First-principles data

HSE06 on r²SCAN geometries run on low-density amorphous InGaZnO4 (5.53 g/cm³), O atom (bonded to 1 In and 3 Zn at 1.93 to 2.11 Å), pristine, quenched model 4 (remark: such values missed their lab check; a learned potential made the glass) finished: quadrupole coupling C_Q of ¹⁷O = 2.10 MHz